With r2SCAN, we obtain for the (001) CaBe4CN2 surface (P4/mmm, #123) a surface energy of 1.3 J/m2. Calculations on Y4Sb3As (Pm-3m) with r2SCAN+rVV10 yield a volume of 28 Å³/atom.